Calculated properties

According to DFT-r2SCAN, Ir2RhSe8 (space group P-1) has a cell volume per atom of 20 Å³/atom.

According to PET-OMAD-S (machine-learned potential), Sr3Au2Sn3Pb (space group P-1) (P1 order with 0% unlike pairs) has a Hill shear modulus of 21.76 GPa, a Young's modulus (Voigt–Reuss–Hill average) of 56.28 GPa, a max. Γ phonon freq. (computed cell) of 165.6 cm^-1, an E_rel (reference: Cm ordering, 33% unlike pairs) of -0.198 meV atom⁻¹, a Poisson's ratio νH in the Hill approximation of 0.293 and a longitudinal wave speed cL in a polycrystal of 3.050 km/s.

According to DFT-HSE06, Pd2Se3 (space group No. 63) (remark: doubtful: it includes the strain energy of another functional's geometry) has a heat of formation of -0.4 eV/atom.

At the DFT-r2SCAN level, Hg2Pb5Se2Te5 (space group No. 160) shows a cell volume per atom of 32 Å³/atom.

According to DFT-HSE06, CoCr4Rh (space group No. 216) has a computed band gap of 0.0 eV.

According to DFT-r2SCAN, CdInLiSe3 (space group No. 8) (biaxially strained by +3% in the (010) plane) (remark: doubtful) has a hole eff. mass (directional harmonic avg.) of 0.478 mₑ.

At the DFT-HSE06 level, α-quartz GeO2 (space group P3121) (-2% uniaxial strain along [0001]) shows a unit cell dimension a of 5.096 angstrom, a lattice parameter c of 5.581 angstrom, a crystallographic density Dx of 4.153 g/cc, a mean NN distance of 1.734 angstrom, a minimum distance from O to its nearest neighbors of 1.734 angstrom and a distance from O to its farthest first-shell neighbor of 1.740 angstrom. Measurements on unstrained GeO2 (hexagonal quartz-like, P3121) find a density of 4.28 g/cm³. Measurements on unstrained GeO2 (α, quartz type (C8), P3121) find a = 4.99, c = 5.65 Å.

According to DFT-r2SCAN, ordered PtIn0.75Al0.25 (space group No. 139) (remark: without LO-TO splitting) has a highest phonon wavenumber at q = 0 (without LO–TO splitting) of 233 cm^-1.

According to BEEF-vdW, CoGeHf (space group No. 62) (+0.5% [010] uniaxial strain) has a cell volume per atom of 15 Å³/atom.

According to DFT-PBEsol, ordered SrHf0.5Ti0.5O3 (space group No. 123) (at 10 GPa) has an E_onset (α = 10 μm⁻¹) of 3.303 eV, a reflectance (589 nm) of 18.03 %, a real refractive index (589 nm) of 2.476, a 589 nm extinction coefficient of 0.002, a real refractive index (193 nm) of 2.570 and a 193 nm extinction coefficient of 0.909.

At the DFT (LDA) level, corundum-type In2S3 (remark: doubtful: the gap is so narrow that the bands may be inverted) shows a hole eff. mass (directional harmonic avg.) of 0.658 mₑ.

According to PET-OMAD-S (machine-learned potential), AgGa3AsPSe2 (space group P2) (P2 order) has a Hill shear modulus of 28.06 GPa, a Young's modulus (Voigt–Reuss–Hill average) of 73.34 GPa, a max. Γ phonon freq. (computed cell) of 358.7 cm^-1, an energy per atom referenced to the Pmm2 atomic arrangement of -1.870 meV atom⁻¹, a Poisson's ratio νH in the Hill approximation of 0.307 and a longitudinal wave speed cL in a polycrystal of 4.363 km/s.

According to PET-OMat-S (machine-learned potential), CoGeMn (space group No. 189) has a cell volume per atom of 13 Å³/atom.

At the DFT-PBEsol level, Al4CoGd (space group No. 63) shows a heat of formation of -0.5 eV/atom.

According to DFT-PBEsol, RbSbTe2 (space group No. 160) (remark: doubtful) has an εs of 34.

According to DFT-HSE06, Mg3Pb3Se5Te (space group No. 156) (remark: doubtful: it includes the strain energy of another functional's geometry) has a heat of formation of -0.9 eV/atom.

At the DFT-r2SCAN level, CoMnTi6 (space group No. 139) (at 4.5 GPa) shows a volumetric strain of -3.008 %.

At the PET-OMAD-S (machine-learned potential) level, ordered GaSe0.25S0.75 (space group No. 65) shows a cell volume per atom of 18 Å³/atom.

At the PET-OMat-S (machine-learned potential) level, CuIrMoW (space group No. 25) (at 5 GPa) shows a cell volume per atom of 14 Å³/atom.

According to SevenNet-0 (machine-learned potential), ordered Zr0.5Ti1.5Ge (space group No. 42) (+2.4% [100] uniaxial strain) has a cell volume per atom of 18 Å³/atom.

According to mBEEF, AgHfPt6 (space group No. 38) (remark: doubtful: it includes the strain energy of another functional's geometry) has a heat of formation of -0.6 eV/atom.

At the DFT-PBEsol level, CuNi2Sc3 (space group No. 164) shows a cell volume per atom of 16 Å³/atom.

At the AM05 level, Cr2HfIn (space group No. 123) (remark: not the ground state; doubtful) shows a DOS within ~0.2 eV of EF of 0.933 states/eV per atom, a mean Fermi speed of 2.417 10⁵ m/s and a spin polarization near the Fermi level of -37.87 %.

According to DFT-PBEsol, BaILaO6 (space group No. 149) has a hole eff. mass (directional harmonic avg.) of 1.386 mₑ.